Calculated properties

KZrO3 (C2/m)
functional: GGA-PBEsol
formation energy per atom: -2.6 eV/atom

VMoWSi3C6 (P3m1), 2 + 2 superlattice
functional: HSE06 hybrid DFT
remark: doubtful: it includes the strain energy of another functional's geometry
formation energy per atom: 0.2 eV/atom

VB (Pnma)
functional: SCAN+rVV10
remark: doubtful: it includes the strain energy of another functional's geometry
formation energy per atom: -0.9 eV/atom
lab value: VB (Cmcm): formation enthalpy -0.71768 eV/atom (298 K)

BaSrNi2Sn2 (P21/m), 2 + 2 superlattice
functional: DFT-LDA
remark: doubtful: it includes the strain energy of another functional's geometry
formation energy per atom: -0.4 eV/atom

Mn2Co2Pt2AlGa (P-4m2), 1 + 1 superlattice
functional: PET-OMat-S (machine-learned potential)
formation energy per atom: -0.5 eV/atom

Mn2FePb3 (Cmmm)
functional: HSE06 hybrid DFT
remark: doubtful: it includes the strain energy of another functional's geometry
formation energy per atom: 0.3 eV/atom

aluminium antimonide (AlSb) (P63/mmc)
functional: GGA-PBEsol
formation energy per atom: 0.0 eV/atom
lab value: AlSb (zincblende, F-43m): formation enthalpy -50.4 kJ/mol (298.15 K)

Sc3PS2 (Immm)
functional: r2SCAN meta-GGA
formation energy per atom: -2.0 eV/atom

Li4SiGeTe6 (Pmm2), 1 + 1 superlattice
functional: r2SCAN meta-GGA
formation energy per atom: -0.6 eV/atom

gadolinium indate (GdInO3) (P-3m1), 2 + 2 superlattice
functional: r2SCAN meta-GGA
formation energy per atom: -2.7 eV/atom

SrYLuH8 (Pmm2), 2 + 2 superlattice
functional: r2SCAN meta-GGA
formation energy per atom: -0.5 eV/atom

Ta5Ru (Cmmm)
functional: PET-MAD-S 1.6 (machine-learned potential)
formation energy per atom: -0.2 eV/atom

cubic perovskite strontium metagermanate
functional: GGA-PBEsol
formation energy per atom: -2.3 eV/atom

SrCaAg2AsP (P-3m1), 2 + 2 superlattice
functional: PET-OMAD-S (machine-learned potential)
formation energy per atom: -0.8 eV/atom

Fe6ScAlN (P4/mmm), 2 + 2 superlattice
functional: GGA-PBEsol
formation energy per atom: -0.3 eV/atom

indium mononitride (InN) (P42/mnm)
functional: PET-OMat-S (machine-learned potential)
formation energy per atom: 0.1 eV/atom
lab value: InN (wurtzite, P63mc): formation enthalpy -21 kJ/mol (298 K)

FeB-type titanium monosilicide
functional: r2SCAN meta-GGA
formation energy per atom: -0.8 eV/atom
lab value: formation enthalpy -164.6 kJ/mol, or -0.853 eV/atom (298 K)

HfFeIr2Co2AlGa (Pm), 2 + 2 superlattice
functional: GGA-PBEsol
formation energy per atom: -0.5 eV/atom

Pd2Pt2CoNi (P4mm), 1 + 1 superlattice
functional: HSE06 hybrid DFT
remark: doubtful: it includes the strain energy of another functional's geometry
formation energy per atom: -0.3 eV/atom

PdAg2Se (Cmcm)
functional: GGA-PBEsol
formation energy per atom: -0.1 eV/atom

NbVC2 (Pmmm), 3 + 3 superlattice
functional: rMS-RPBEl
formation energy per atom: -0.5 eV/atom

Nb2CoIrNi8 (Pmn21), 2 + 2 superlattice
functional: GGA-PBEsol
formation energy per atom: -0.2 eV/atom

Rh4Cu (I4/mmm)
functional: TM
remark: doubtful: it includes the strain energy of another functional's geometry
formation energy per atom: 0.0 eV/atom

CsRbCu2SSe (Amm2), 1 + 1 superlattice
functional: HSE06 hybrid DFT
formation energy per atom: -0.9 eV/atom

Nb3Si (Pmmn)
functional: MS-PBEl
formation energy per atom: -0.2 eV/atom

CoPtNi (P-6m2)
functional: MACE-MPA-0 (machine-learned potential)
formation energy per atom: 0.0 eV/atom

BaPdAgBiSb (Pma2), 2 + 2 superlattice
functional: r2SCAN meta-GGA
formation energy per atom: -0.7 eV/atom

NbCoSi (F-43m)
functional: MS2
remark: doubtful: it includes the strain energy of another functional's geometry
formation energy per atom: -0.6 eV/atom

Mo6AlPt (Pm-3), 1 + 1 superlattice
functional: r2SCAN meta-GGA
formation energy per atom: -0.2 eV/atom

orthorhombic ruthenium diboride
functional: MACE-MPA-0 (machine-learned potential)
formation energy per atom: -0.3 eV/atom

NaLiTi2S4 (P2/m), 1 + 1 superlattice
functional: BLYP
remark: doubtful: it includes the strain energy of another functional's geometry
formation energy per atom: -1.5 eV/atom

HfTiNb4 (C2/m), 2 + 2 superlattice
functional: BEEF-vdW
remark: doubtful: it includes the strain energy of another functional's geometry
formation energy per atom: 0.1 eV/atom